Simulation summary

Q: What does rev-vdW-DF2 give for PF₂ on tetragonal MoSi₂(112) with Si termination?
A: The nearest-neighbour P_ads–Si_surf distance is 2.35 angstrom and the F–P bond distance in the adsorbate is 1.62 angstrom.